Calculated properties

diffusion of the pair of substitutional Ti and a vacancy on Ni sites in bulk MnP-type NiSi; GGA-PBEsol (remark: not checked against measurements); migration energy barrier: 2.31 eV
In-Ga-Zn oxide (amorphous, 1:1:2 metal atomic ratio), In atom (with a share of the trapped electrons; neighbours O at 2.07, 2.20, 2.23, 2.35 and 2.40 Å; nearest metal Zn at 3.02 Å; 1.93 Å from the defect) at an O vacancy (charge 0; the missing O was bonded to 2 In, 1 Ga and 1 Zn; nearest metals Ga at 1.6 Å, In at 1.9 Å, Zn at 2.3 Å, In at 2.7 Å and Ga at 3.0 Å); LAK on r2SCAN geometries (remark: such values missed their lab check, which had only other elements; a learned potential made the glass; includes a lasting rearrangement of the glass); indium-115 quadrupolar coupling C_Q: 97 MHz; quadrupolar asymmetry parameter ηQ: 0.48
In-Ga-Zn oxide (amorphous, 1:2:1 metal atomic ratio), O atom (bonded to 3 In and 1 Ga; to 2 In and 1 Ga without the defect; 3.59 Å from the defect) at an O vacancy (charge 0; the missing O was bonded to 2 In, 1 Ga and 1 Zn; nearest metals Zn at 1.7 Å, In at 2.1 Å, In at 2.1 Å, Ga at 2.5 Å and In at 3.3 Å); r²SCAN (remark: such values missed their lab check; a learned potential made the glass); oxygen-17 quadrupolar coupling C_Q: -2.78 MHz; quadrupolar asymmetry parameter ηQ: 0.55
Si dangling bond (three O back bonds) near the interface of SiO2 with the polar faces of 4H-SiC, 4.6 Å into the amorphous SiO2 from interface 1, the Si face, (0001), of 4H-SiC against SiO2, total charge 0, reaction: Si-H + H2S → Si-SH + H2; RPBE + transition-state theory with a kT/h prefactor (remark: one path at one site in one model; an end point may not be fully relaxed; the path dips below its end; the products have a lower arrangement; not checked against measurements); decadic logarithm of the ZPVE-corrected rate constant of the reverse reaction in s⁻¹ at 125 °C: -13.4; decadic logarithm of the ZPVE-corrected rate constant of the reverse reaction in s⁻¹ at 400 °C: -2.4
a-InGaZnO4 (cooling rate 3 K/ps), O atom (bonded to 1 In, 1 Ga and 1 Zn; 3.00 Å from the defect) at an O vacancy holding one H (charge -1; as H on metal; the missing O was bonded to 1 In, 1 Ga and 2 Zn; nearest metals Zn at 1.3 Å, Ga at 1.9 Å, Zn at 1.9 Å, In at 2.6 Å and Ga at 3.2 Å); LAK on r2SCAN geometries (remark: such values missed their lab check; a learned potential made the glass; it may ionize in a larger cell; metals trap two of the electrons, and in HSE06 such forms are almost never as stable as charge +1); oxygen-17 quadrupolar coupling C_Q: 3.46 MHz
gas-phase silylation reaction VCl4 + SiHCl3 → V(SiCl3)Cl3 + HCl; PW6B95-D3(BJ)//ωB97X-D3(BJ) (remark: not checked against measurements); molar reaction enthalpy ΔrH at T = 298 K: 100.9 kJ/mol
intermediate in the aqueous cleavage of the Si-C bond of Si(OH)3-C2H5 (a cluster model of a low-k film, as made or after a plasma) by acid hydrolysis with H3O⁺, 3 further explicit waters, etchant at 1 mol/L, dissociative path; at this point: with the bond broken and nothing in its place; B3LYP-D4/C-PCM; distance between the central Si and the leaving C: 2.782 angstrom
quartz-type GeO₂, Gd-for-Ge substitution, best-case growth conditions for incorporation, μ_Gd = -8.48 eV and μ_Ge = -3.08 eV with the elemental standard states as zero; r2SCAN with HSE06 band edges (remark: not converged with the cell's size; the guest's 4f shell is frozen; not checked against measurements); defect formation energy at the valence band maximum (q = +2): 0.58 eV; defect formation energy at the valence band maximum (q = +1): 2.24 eV; defect formation energy at the valence band maximum (q = -1): 6.21 eV; defect formation energy E^f for a mid-gap Fermi level: 3.47 eV
sapphire (Al2O3), Hf-Zr pair (Hf_{Al}–Zr_{Al}), charge 0, atom: O with 2 Al at 1.83 to 1.84 Å, 1 Hf at 2.15 Å and 1 Zr at 2.19 Å, 2.1 Å from the defect; PBEsol ΔSCF on r2SCAN geometries (remark: such values missed their lab check); binding-energy shift of the O 1s photoemission peak from its position in the defect-free material: -0.35 eV
a-GaZnO (Ga:Zn = 1:2), O atom (bonded to 3 Ga; 3.63 Å from the defect) at an O vacancy holding two H (charge +2; as one H on metal and a hydroxyl; the missing O was bonded to 4 Zn; nearest metals Zn at 1.8 Å, Zn at 1.9 Å, Zn at 2.1 Å, Zn at 2.4 Å and Zn at 3.4 Å); LAK on r2SCAN geometries (remark: such values missed their lab check; a learned potential made the glass); oxygen-17 quadrupolar coupling C_Q: 5.44 MHz
monoclinic HfO2 (space group P21/c), vacancy of O next to interstitial H, on the O site with 3 Hf neighbours at a mean 2.08 Å, net spin 0 μB at charge +1 and 1 μB at charge 0; DD-r2SCAN (remark: one charge is never the lowest (negative U); such values missed their lab check); vertical photoionization energy for electron emission from charge state 0: 1.81 eV
gaseous Zr(OiPr)4, name: tetraisopropoxozirconium; G0W0@ωB97X-D3(BJ)//ωB97X-D3(BJ) (remark: not checked against measurements); EB of occupied level 7 (numbered from the HOMO, degenerate levels grouped): 13.4 eV; EB of occupied level 8 (numbered from the HOMO, degenerate levels grouped): 13.6 eV; EB of occupied level 9 (numbered from the HOMO, degenerate levels grouped): 13.8 eV; EB of occupied level 10 (numbered from the HOMO, degenerate levels grouped): 14.6 eV; EB of occupied level 11 (numbered from the HOMO, degenerate levels grouped): 15.2 eV; EB of occupied level 12 (numbered from the HOMO, degenerate levels grouped): 16.0 eV
Ru(acac)3* → Ru(acac)2* + acac* on C2H5-modified Ru(0001) (C2H5 coverage 3.1 nm⁻²), 1.59 nm² cell, acac: acetylacetonate; harmonic transition-state theory on optB88-vdW//rev-vdW-DF2 (remark: the same calculation in rev-vdW-DF2 missed its lab check on clean surfaces' barriers; a lower path may have been missed; any barrier to entering the layer is left out; only an estimate, as no saddle converged; may be too fast, as any rise to the separated fragments isn't counted); log10(sr) at 300 °C, with sr the reactive sticking coefficient without blocking by the layer: 0.0
isolated cobalt adatom on the (111) surface of gold subjected to 1.5% tensile biaxial strain; transition-state theory on PBEsol with r2SCAN+rVV10's prefactor (remark: not checked against measurements; only a scale, as the barrier is under 3 kT); adatom hop rate per path along the easy diffusion direction at 250 °C: 2.6e+11 s⁻¹; adatom hop rate per path along the easy diffusion direction at 400 °C: 4.5e+11 s⁻¹
Hf (space group P63/mmc), dissolved Cr; optB86b-vdW on r2SCAN geometries (remark: the same calculation in r2SCAN missed its lab check on differences between solutes); activation energy for vacancy-mediated diffusion at equilibrium, referenced to the most stable site: 3.12 eV
In-Ga-Zn oxide (amorphous, 3:1:1 metal atomic ratio), In atom (bonded to 6 O; 3.85 Å from the defect) at interstitial H (charge -1; as H on metal; nearest metals In at 1.8 Å, In at 2.0 Å, Ga at 3.2 Å, Zn at 3.3 Å and Ga at 3.5 Å); HSE06 on r2SCAN geometries (remark: such values missed their lab check, which had only other elements; a learned potential made the glass; usually not the lowest form at this charge; the sign means little, as η is near 1); indium-115 quadrupolar coupling C_Q: -163 MHz
H:Si(111) surface, reaction SnH4(g) + H* → SnH3* + H2(g) (exchange with a surface group; the molecule's Sn atom gives one of its own H atoms to the leaving group, and takes the surface's) at a surface Si atom, in-plane supercell area of 1.15 nm²; rev-vdW-DF2//r2SCAN+rVV10 (remark: not checked against measurements); pre-reaction adsorption energy (negative = energetically favorable): -0.17 eV; reaction energy from separated reactants to separated products: -0.55 eV; ΔE_rxn from separated reactants to products still adsorbed on the surface: -0.55 eV; E_des of the gas-phase product: 0.00 eV
clean Pt(111) surface, Cl atom (bonded to Si, and to Pt of the surface) of intact adsorbed SiMe3Cl, surface coverage 0.94 nm⁻²; r2SCAN ΔSCF on r2SCAN+rVV10 geometries (remark: not checked against measurements; at best metastable, as a reacted form is lower); core-level Cl 2p3/2 binding-energy shift (relative to Cl bonded to Si in gaseous SiMe3Cl, after adding the adsorbate-free surface's work function): -0.64 eV; initial-state part of the Cl 2p3/2 shift (relative to Cl bonded to Si in gaseous SiMe3Cl, after adding the adsorbate-free surface's work function): 1.96 eV; final-state (screening) part of the Cl 2p3/2 shift (relative to Cl bonded to Si in gaseous SiMe3Cl, after adding the adsorbate-free surface's work function): -2.60 eV
ZrO2:(Sr,Nb) in the polar Pca2₁ phase, on 6.25% and 12.5% of cation sites respectively, at zero stress, one Zr26Nb4Sr2O64 SQS realization, spatially uniform switching, roles of polar and spacer layers exchanged; r2SCAN+rVV10 (remark: not checked against measurements); switching barrier Eb: 29.9 meV per formula unit; energy of the switched state relative to the initial state, with the dopant sites unchanged: 5.1 meV per formula unit; Ps along c (ΔP/2): 49.0 μC/cm2
gas-phase dissociation Ti(NHtBu)(OMe)3⁻ → Ti(OMe)3 + NHtBu⁻; ωB97M-V//ωB97X-D3(BJ) (remark: not checked against measurements); fragmentation energy at 0 K: 2.98 eV
I atom transfer from adsorbed MoO2I to the Si-terminated Mo5Si3(110) surface, leaving MoO2*; optB88-vdW//rev-vdW-DF2 (remark: this method puts whole depositions too far uphill); surface reaction energy ΔE, each adsorbate in its own cell: 0.07 eV
cubic GaAs, W on the Ga site (W_{Ga}), neutral charge state with 1 unpaired electron; r2SCAN + T-matrix and Boltzmann transport (remark: this method missed its lab check; leaves out scattering by the defect's spin or reorientation; rough, as the forces aren't linear in the displacement; the force constants are rough; sensitive to a small gap between the defect's levels); defect density required to reduce the lattice thermal conductivity by 10% at 300 K: 1.1e+19 per cm³; defect density required to reduce the lattice thermal conductivity by 50% at 300 K: 1.7e+20 per cm³
rutile TiO2, F on the O site (F_{O}), net spin moment: 0 μB for charge +1, 1 μB for charge 0; DD-r2SCAN (remark: depends on the cell's size; such values missed their lab check); vertical photoionization energy for electron emission from charge state 0: 1.28 eV
ordered Hf0.5Zr0.5O2 (space group Pc), F-N pair (F_{O}–N_{O}), polar orthorhombic phase, Hf and Zr in alternate (001) planes, charge -1, spin 1/2, on the O site with 1 Hf and 2 Zr at a mean 2.11 Å and the O site with 2 Hf and 2 Zr at a mean 2.19 Å, about C1 symmetry, nucleus: O with 2 Hf at 2.13 to 2.18 Å and 2 Zr at 2.14 to 2.18 Å, 2.18 Å from the atom with the most spin; r2SCAN on HSE06 geometries; ¹⁷O quadrupole coupling constant: -0.85 MHz; ∫(ρ↑ − ρ↓) dV over the atom's Voronoi cell: 0.077 electrons
InAlP2:Ge (P-4m2, 12.5% of In sites, [Ge] = 1.4×10²¹ cm⁻³), neutral dopants arranged periodically in an ordered alloy, fixed undoped r2SCAN cell, without spin-orbit interaction; TASK on r2SCAN geometries (remark: not checked against measurements); computed mean energy of the minority-spin Ge s level in the gap (above the valence band edge): 2.32 eV; computed bottom of the minority-spin Ge s level in the gap (above the valence band edge): 2.01 eV; computed top of the minority-spin Ge s level in the gap (above the valence band edge): 2.47 eV; filling of the minority-spin Ge s level in the gap: 3 %; share on Ge of the minority-spin Ge s level in the gap: 29 %
α-cristobalite SiO2(101) with 4.9 single silanols per nm², reaction O-Ge(OEt)3* + H2O → O-Ge(OH)(OEt)2* + EtOH (co-reactant's ligand exchange; following O-H* + Ge(OEt)4 → O-Ge(OEt)3* + EtOH; the grafted Ge is bonded to one O of the surface), 1.63 nm² cell; transition-state theory on r2SCAN+rVV10 (remark: this method missed its lab check on barriers; a higher saddle may lie on the way; the products lie above the transition state); base-10 logarithm of the forward reaction rate constant (s⁻¹) from the adsorbed complex at 300 °C: 5.5; base-10 logarithm of the forward reaction rate constant (s⁻¹) from the adsorbed complex at 400 °C: 6.4
H diffusion along the Σ5 (001) twist grain boundary in fcc Rh; RPBE (remark: the same calculation in r2SCAN missed its lab check); Q along [310] (formation + migration): 0.23 eV; Q along [-130] (formation + migration): 0.23 eV; minimum activation energy over directions, referenced to bulk diffusion: -0.14 eV; lowest grain-boundary diffusion activation energy relative to bulk, including the segregation energy: -0.37 eV
individual Br atom on a defect-free, free-standing trigonal prismatic (1H) MoS2 monolayer; RPBE-D3(0) on r2SCAN+rVV10 geometries (remark: barely checked against measurements); Eb (most stable site, vs. free atom, positive when bound): 0.72 eV; deepest-site energy referenced to half the gas-phase Br2 energy, negative if favorable: 0.40 eV
IrSi (space group Pnma), MnP-type structure, axes b < a < c, in tension along [100], other stresses relaxed; RPBE; true stress in tension at 1% strain: 3.23 GPa; true stress in tension at 2.5% strain: 7.82 GPa; true stress in tension at 3.8% strain: 11.2 GPa; true stress in tension at 4.4% strain: 12.7 GPa; true stress in tension at 5% strain: 14.1 GPa; true stress in tension at 5.6% strain: 14.3 GPa
reaction MoO2(acac)2* → MoO(acac)2* + O* on Mo(110) precovered with 4.6 O per nm², 1.75 nm² cell, acac: acetylacetonate; harmonic transition-state theory on optB88-vdW//rev-vdW-DF2 (remark: the same calculation in rev-vdW-DF2 missed its lab check on clean surfaces' barriers; the barrier may be too high, as the path starts above the reactants' lowest state; the saddle has no imaginary mode on a rigid slab; may be too fast, as any rise to the separated fragments isn't counted); base-10 logarithm of the forward reaction rate constant in s⁻¹ at 200 °C: 7.7; base-10 logarithm of the forward reaction rate constant in s⁻¹ at 300 °C: 8.7; base-10 logarithm of the forward reaction rate constant in s⁻¹ at 400 °C: 9.4; log10(sr) at 300 °C, with sr the reactive sticking coefficient without blocking by the layer: 0.0
reactant complex of the gas-phase ligand exchange Mo(CH2CHCH2)Cp(CO)2 + Al(C2H5)3 → Mo(C2H5)Cp(CO)2 + Al(CH2CHCH2)(C2H5)2, singlet state; ωB97X-D3(BJ); ΔS with respect to the free reactants at 298 K and 1 bar: -183.0 J/(mol K); Hirshfeld charge of the first reactant fragment: 0.18 e
amorphous HfSiO4, reaction Hf-O + H2S → Hf-SH + H-O of one molecule with one Hf-O bond, at one 2 Å bond picked for a low transition state, with the attacked Hf bonded to 6 O, and the leaving O to 1 Si and 1 Hf at an angle of 164° to the bond; rev-vdW-DF2 on r2SCAN+rVV10 geometries (remark: the same calculation in r2SCAN+rVV10 missed its lab check on reaction energies; a learned potential made the glass; other bonds change too; the search is unsure in glasses with a metal; the attacked bond doesn't fully break); energy of reaction from the separated gas molecule and glass, negative when energetically favored: -0.39 eV